Calculated properties

According to DFT-PBEsol, Ba3Au4In2 (C2/m) (-1.6% uniaxial strain along [010]) has a volume of 28.2 Å³/atom.
At the DFT-HSE06 level, Pb₄Ti₇ (No. 166) (remark: doubtful: it includes the strain energy of another functional's geometry) shows an enthalpy of formation of -0.08 eV/atom.
According to DFT-PBEsol, HgGeS (Pmn21) has a density ρ of 7.350 g/cm^3, a mean nearest-neighbor separation of 2.650 Å, a unit-cell parameter a of 3.523 Å, a unit cell dimension c of 5.364 Å and a mean distance between the sulfur site and the 3 closest atoms of 2.450 Å.
According to mBEEF, isoferroplatinum (Pt₃Fe) (-0.8% [111] uniaxial strain) (remark: not the ground state) has a calculated E_gap of 0.00 eV.